clean monoclinic ZrO2(-111) surface, ligand transfer O* + TiF4 → O-TiF3* + F*, which hands F to a top Zr atom (originally bonded to 6 O), simulation cell with a 1.33 nm² cross-section parallel to the surface
functional: transition-state theory on HSE06-D3(BJ)//r2SCAN+rVV10
remark: not checked against measurements; this method's largest rise lies between other states
common logarithm of the elementary-step rate constant in s⁻¹ at 150 °C, referenced to the adsorbed state: 10.3
common logarithm of the elementary-step rate constant in s⁻¹ at 250 °C, referenced to the adsorbed state: 11.0
common logarithm of the elementary-step rate constant in s⁻¹ at 350 °C, referenced to the adsorbed state: 11.4

Si(100)-(2×1), with one NH2 and one H on each dimer, and every NH2 on the same side of the row, etch step (*Si)2(*SiH)Si(NH2) + HBr(g) → (*Si)2SiBr(NH2) + *SiH2 (HBr breaking the Si-Si dimer bond), 1.18 nm² cell
functional: transition-state theory on HSE06-D3(BJ)//r2SCAN+rVV10
remark: r2SCAN+rVV10 missed its lab check on barriers; a higher saddle may lie on the way; a proton is already shared or passed in the adsorbed state
decadic logarithm of the barrier-crossing rate constant in s⁻¹ from the adsorbed state at 25 °C: -9.6
decadic logarithm of the barrier-crossing rate constant in s⁻¹ from the adsorbed state at 250 °C: 0.4
decadic logarithm of the barrier-crossing rate constant in s⁻¹ from the adsorbed state at 600 °C: 5.9

TiN(111) surface with every next-layer N site occupied by NH, reaction N-Ti(NEtMe)3* + NH3 → N-Ti(NH2)(NEtMe)2* + HNEtMe (co-reactant's ligand exchange; following N-H* + Ti(NEtMe)4 → N-Ti(NEtMe)3* + HNEtMe; the grafted Ti is bonded to one N of the surface), cell cross-section 0.93 nm² parallel to the surface
functional: transition-state theory on rev-vdW-DF2//r2SCAN+rVV10
remark: r2SCAN+rVV10 missed its lab check on barriers; a lower path may exist
log k (base 10, s⁻¹) referenced to the adsorbed state, T = 300 °C: -4.3
log k (base 10, s⁻¹) referenced to the adsorbed state, T = 400 °C: -2.1

amorphous SiO2 with 4.1 OH per nm², etch step (*O)2Si(OH)2 + HF(g) → (*O)SiF(OH)2 + *OH (HF breaking the Si-O back bond), at a site where one Si atom starts bonded to O at 1.60, O at 1.63, O at 1.64, O at 1.64 Å, 1.45 nm² cell
functional: transition-state theory on ωB97M-V//r2SCAN+rVV10 with a CCSD(T) cluster correction
remark: r2SCAN+rVV10 missed its lab check on barriers; one patch of a glass that a learned potential made; one site of one small amorphous model; the surface is metastable, as it has a lower form
common logarithm of the elementary-step rate constant in s⁻¹ at 25 °C, referenced to the adsorbed state: -8.4
common logarithm of the elementary-step rate constant in s⁻¹ at 250 °C, referenced to the adsorbed state: 0.6
common logarithm of the elementary-step rate constant in s⁻¹ at 600 °C, referenced to the adsorbed state: 5.4

NH2/NH-terminated β-Si3N4(0001) (6.0 NH2 nm⁻², 6.0 NH nm⁻²), reaction N-H* + HfI4 → N-HfI3* + HI (first ligand exchange), cell cross-section 1.50 nm² parallel to the surface
functional: transition-state theory on rev-vdW-DF2//r2SCAN+rVV10
remark: r2SCAN+rVV10 missed its lab check on barriers; a lower path may exist; the products lie above the transition state
log k (base 10, s⁻¹) referenced to the adsorbed state, T = 400 °C: 9.0

uncovered Ta(110) surface, reaction NH3 → NH2* + H* (dissociative adsorption), cell cross-section 1.23 nm² parallel to the surface
functional: transition-state theory on rev-vdW-DF2//r2SCAN+rVV10
remark: r2SCAN+rVV10 missed its lab check on barriers
log k (base 10, s⁻¹) referenced to the adsorbed state, T = 100 °C: 5.8
log k (base 10, s⁻¹) referenced to the adsorbed state, T = 200 °C: 7.1
log k (base 10, s⁻¹) referenced to the adsorbed state, T = 300 °C: 8.0
log k (base 10, s⁻¹) referenced to the adsorbed state, T = 400 °C: 8.6

unpassivated clean GaSb(110) surface, reaction Te(C2H5)2(g) → TeC2H5* + C2H5* (dissociative adsorption; TeC2H5 goes to the Sb atom and C2H5 to the Ga atom) at two bonded surface atoms (bare Ga and bare Sb), cell cross-section 1.58 nm² parallel to the surface
functional: transition-state theory on HSE06-D3(BJ)//r2SCAN+rVV10
remark: r2SCAN+rVV10 missed its lab check on barriers
log k (base 10, s⁻¹) referenced to the adsorbed state, T = 400 °C: -0.2
log k (base 10, s⁻¹) referenced to the adsorbed state, T = 550 °C: 2.3
log k (base 10, s⁻¹) referenced to the adsorbed state, T = 700 °C: 4.0

(OH + H)/Ge(100)-(2×1) (one pair on each dimer, every OH on the same side of the row), etch step (*Ge)2(*GeH)Ge(OH) + HCl(g) → (*Ge)(*GeH)GeCl(OH) + *GeH (HCl breaking the Ge-Ge back bond), Ge site (starting bonds O 1.80, Ge 2.44, Ge 2.45, Ge 2.52 Å) whose 2.45 Å bond is broken, cell area 1.28 nm²
functional: transition-state theory on HSE06-D3(BJ)//r2SCAN+rVV10
remark: r2SCAN+rVV10 missed its lab check on barriers; a higher saddle may lie on the way; a lower path may exist; a proton is already shared or passed in the adsorbed state; the saddle covers only a later part of the step
decadic logarithm of the barrier-crossing rate constant in s⁻¹ from the adsorbed state at 25 °C: -23.3
decadic logarithm of the barrier-crossing rate constant in s⁻¹ from the adsorbed state at 250 °C: -7.3
decadic logarithm of the barrier-crossing rate constant in s⁻¹ from the adsorbed state at 600 °C: 1.2

clean Si(001)-(2×1) surface, ε_xx = ε_yy = +3.0%, reaction S (adatom) + Si (top layer) → S (top layer) + Si (adatom) (an adatom's exchange into the top layer), cell cross-section 2.51 nm² parallel to the surface
functional: transition-state theory on RPBE//r2SCAN+rVV10
remark: not checked against measurements; a bare dimer is flat rather than buckled in some state; a lower path may exist; a structure isn't fully relaxed; on this stretched face a flat dimer may be lower; this method's largest rise lies between other states
log10 of the rate constant in s⁻¹ from an intermediate at 400 °C: -2.3
log10 of the rate constant in s⁻¹ from an intermediate at 600 °C: 1.3
log10 of the rate constant in s⁻¹ from an intermediate at 800 °C: 3.5
log10 of the rate constant in s⁻¹ from an intermediate at 1000 °C: 5.1

amorphous Al2O3 at zero adsorbate coverage, ligand transfer O* + COCl2 → O-COCl* + Cl*, which hands Cl to a top Al atom (originally bonded to 3 O), simulation cell with a 1.11 nm² cross-section parallel to the surface
functional: transition-state theory on r2SCAN+rVV10
remark: not checked against measurements; a higher saddle may lie on the way; one patch of a glass that a learned potential made; the ligand ends on another atom; the saddle covers only a later part of the step
common logarithm of the elementary-step rate constant in s⁻¹ at 150 °C, referenced to the adsorbed state: 6.6
common logarithm of the elementary-step rate constant in s⁻¹ at 250 °C, referenced to the adsorbed state: 7.8
common logarithm of the elementary-step rate constant in s⁻¹ at 350 °C, referenced to the adsorbed state: 8.6

AlN(10-10), with one NH2 on each top Al and one H on each top N, reaction N-H* + Si2Cl6 → N-Si(SiCl3)Cl2* + HCl (first ligand exchange; SiCl3 = trichlorosilyl), 0.93 nm² cell
functional: transition-state theory on HSE06-D3(BJ)//r2SCAN+rVV10
remark: r2SCAN+rVV10 missed its lab check on barriers; the products lie above the transition state; the saddle may be that of another motion
decadic logarithm of the unimolecular rate constant (s⁻¹) for reaction of the adsorbed complex at 100 °C: 8.0
decadic logarithm of the unimolecular rate constant (s⁻¹) for reaction of the adsorbed complex at 200 °C: 9.0
decadic logarithm of the unimolecular rate constant (s⁻¹) for reaction of the adsorbed complex at 300 °C: 9.7
decadic logarithm of the unimolecular rate constant (s⁻¹) for reaction of the adsorbed complex at 400 °C: 10.2

otherwise clean GaP(110), reaction In(CH3)2* → InCH3* + CH3* (decomposition of an adsorbed fragment; the group's CH3 moves to a surface Ga atom that is three or more bonds from its site, and its In atom bonds to a surface Ga atom that is three or more bonds from its site) at two bonded surface atoms (Ga-CH3 and P-In(CH3)2), 1.25 nm² cell
functional: transition-state theory on r2SCAN+rVV10
remark: this method missed its lab check on barriers
log10 k (k in s⁻¹) at 400 °C: 8.6
log10 k (k in s⁻¹) at 550 °C: 9.2
log10 k (k in s⁻¹) at 700 °C: 9.6

2×1 reconstruction of the clean Ge(001) surface, reaction In (adatom) + Ge (top layer) → In (top layer) + Ge (adatom) (an adatom's exchange into the top layer), cell cross-section 2.56 nm² parallel to the surface
functional: transition-state theory on rev-vdW-DF2//r2SCAN+rVV10
remark: not checked against measurements; may be too high, as neighbouring dimers tilt alike at a saddle
log10 k (k in s⁻¹) at 300 °C: 3.7
log10 k (k in s⁻¹) at 400 °C: 5.1
log10 k (k in s⁻¹) at 500 °C: 6.1

hydroxylated anatase TiO2(001), with 4.7 terminal OH per nm², reaction (O)2Ti(NMe2)2* + H2O → (O)2Ti(NMe2)(OH)* + HNMe2 (co-reactant's ligand exchange; following O-H* + Ti(NMe2)4 → O-Ti(NMe2)3* + HNMe2 and then O-H* + O-Ti(NMe2)3* → (O)2Ti(NMe2)2* + HNMe2; the grafted Ti is bonded to two O of the surface), 1.28 nm² cell
functional: transition-state theory on rev-vdW-DF2//r2SCAN+rVV10
remark: r2SCAN+rVV10 missed its lab check on barriers; other bonds change too; the starting fragment isn't quite the equation's
log k (base 10, s⁻¹) referenced to the adsorbed state, T = 100 °C: 2.5
log k (base 10, s⁻¹) referenced to the adsorbed state, T = 200 °C: 4.6
log k (base 10, s⁻¹) referenced to the adsorbed state, T = 300 °C: 5.9
log k (base 10, s⁻¹) referenced to the adsorbed state, T = 400 °C: 6.8

otherwise clean GaAs(001) with the c(4×4)α reconstruction, reaction Cl* + H* → HCl(g) (recombinative desorption) at the two atoms of one dimer (Ga-Cl and As-H), for the centre dimer of a block in a cell of 1.28 nm²
functional: transition-state theory on rev-vdW-DF2//r2SCAN+rVV10
remark: r2SCAN+rVV10 missed its lab check on barriers
log10 k (k in s⁻¹) at 400 °C: 6.2
log10 k (k in s⁻¹) at 550 °C: 7.4
log10 k (k in s⁻¹) at 700 °C: 8.3

fluorinated C-type Y2O3(111), 9.3 F per nm², etch step *YF3 + *O + HF(g) + HF(g) → *YF3-F + *O-H + HF(g) (HF splitting its H-F bond over YF3 and O, with a second HF as the proton's relay), computational cell spanning 1.94 nm² in the surface plane
functional: transition-state theory on r2SCAN+rVV10
remark: not checked against measurements; the products lie above the transition state; the surface has many forms, and lower ones may exist
decadic logarithm of the barrier-crossing rate constant in s⁻¹ from the adsorbed state at 25 °C: -2.2
decadic logarithm of the barrier-crossing rate constant in s⁻¹ from the adsorbed state at 250 °C: 4.4
decadic logarithm of the barrier-crossing rate constant in s⁻¹ from the adsorbed state at 600 °C: 8.0

otherwise clean pseudomorphic Si0.5Ge0.5(001)-2×1 on Si (−2.0% in-plane strain), reaction BH* → B* + H* (decomposition of an adsorbed fragment; the group's H moves to a surface Si atom that is two bonds from its site) bridging the two atoms of one dimer (Si and Si), cell cross-section 2.36 nm² parallel to the surface
functional: transition-state theory on r2SCAN+rVV10
remark: this method missed its lab check on barriers; may be too high, as neighbouring dimers tilt alike at a saddle; one random arrangement of the alloy
log10 k (k in s⁻¹) at 400 °C: 1.7
log10 k (k in s⁻¹) at 600 °C: 4.4
log10 k (k in s⁻¹) at 800 °C: 6.0
log10 k (k in s⁻¹) at 1000 °C: 7.2